Calculated properties

Ta3CrAl2C2 [P3m1, trigonal]; SevenNet-l3i5 (machine-learned potential); atomic volume 13.8 Å3/atom
In2Al5Sb6As [R3m, rhombohedral], -1.5% biaxial strain in the (0001) plane; GGA-PBEsol; atomic volume 29.2 Å3/atom